Calculated properties

Task: estimate the PBE result for the Ir-terminated Ir/Pd bilayer on Au(111) with an imposed strain of +2% at T = 400 °C and P = 100 Pa.
Answer: barrier of O + H 1.31 eV and barrier of OH + H 0.83 eV